When Pt2 S3 Ta1 Te3 [No. 8] is calculated with r²SCAN+D3(BJ), the formation energy is -0.52 eV atom⁻¹.

When Pt7Ni [Fm-3m] is calculated with DFT (LDA) (remark: doubtful: it includes the strain energy of another functional's geometry), the formation energy is 0.01 eV atom⁻¹.

When As1 B4 N1 P2 [No. 25] is calculated with r²SCAN+rVV10+SOC, the formation energy is -0.21 eV atom⁻¹.

When TiMo5Si4 [P4/mmm] is calculated with MACE-MPA-0 (machine-learned potential), the formation energy is -0.17 eV atom⁻¹.

We ran rVV10 on Cl2 H5 N1 [No. 44] and found that its formation energy is -0.64 eV atom⁻¹.

We ran hybrid DFT (HSE06) on S1 Se1 Te2 Zr2 [No. 160] (remark: doubtful: it includes the strain energy of another functional's geometry) and found that its formation energy is -1.21 eV atom⁻¹.

We ran hybrid DFT (HSE06) on ordered Hf0.5Zr0.5N [No. 123] (remark: doubtful: it includes the strain energy of another functional's geometry) and found that its formation energy is -1.81 eV atom⁻¹.

We ran PBEsol+D3(BJ) on As3P [P-1] (remark: doubtful: it includes the strain energy of another functional's geometry) and found that its formation energy is 0.12 eV atom⁻¹.

When Al2 In1 N3 [No. 156] is calculated with hybrid DFT (HSE06), the formation energy is -0.87 eV atom⁻¹.

We ran SOGGA on Ag1 Cd1 Cu1 Ge1 S3 Se1 [No. 1] and found that its formation energy is -0.34 eV atom⁻¹.

We ran r²SCAN+SOC on HfV5Sn2 [P-4m2] (remark: doubtful: it includes the strain energy of another functional's geometry) and found that its formation energy is -0.05 eV atom⁻¹.

When Cd1 Li2 O4 Pb1 [No. 121] is calculated with DFT (r2SCAN) (remark: doubtful: it relaxed to a cell whose proportions differ from the given one's by over 8%), the formation energy is -1.50 eV atom⁻¹.

When Nb3MoAl2C2 [P3m1] is calculated with TM (remark: doubtful: it includes the strain energy of another functional's geometry), the formation energy is -0.51 eV atom⁻¹.

We ran DFT (r2SCAN) on Ba1 Pd1 Si2 [No. 166] and found that its formation energy is -0.62 eV atom⁻¹.

We ran DFT (r2SCAN) on Ag1 Cu1 Ge1 S1 Se3 Sr1 [No. 1] and found that its formation energy is -0.82 eV atom⁻¹.

When chalcopyrite CdGeAs2 is calculated with DFT-PBEsol, the formation energy is -0.05 eV atom⁻¹. In experiments on it, the formation enthalpy is -64.8 kJ/mol.

We ran hybrid DFT (HSE06) on Au2 Cu1 In2 Sn1 [No. 5] (remark: doubtful: it includes the strain energy of another functional's geometry) and found that its formation energy is -0.04 eV atom⁻¹.

We ran hybrid DFT (HSE06) on Li2TlGaTe4 [I-4] (remark: doubtful: it includes the strain energy of another functional's geometry) and found that its formation energy is -0.65 eV atom⁻¹.

When Al4 Ga3 N8 Sc1 [No. 156] is calculated with DFT (r2SCAN), the formation energy is -1.25 eV atom⁻¹.

When C1 N5 Ta5 V1 [No. 156] is calculated with DFT (LDA) (remark: doubtful: it includes the strain energy of another functional's geometry), the formation energy is -1.33 eV atom⁻¹.

When Cu3 Hf2 Sc1 [No. 123] is calculated with TM (remark: doubtful: the cell isn't fully relaxed), the formation energy is -0.11 eV atom⁻¹.

We ran DFT (LDA) on Al1 Lu2 O6 Y1 [No. 148] and found that its formation energy is -3.71 eV atom⁻¹.

We ran DFT-PBEsol on Al2 Ca1 O6 Ti1 [No. 148] and found that its formation energy is -3.10 eV atom⁻¹.

When Cl6 Cs1 In1 Sr1 [No. 149] is calculated with DFT-PBEsol, the formation energy is -1.85 eV atom⁻¹.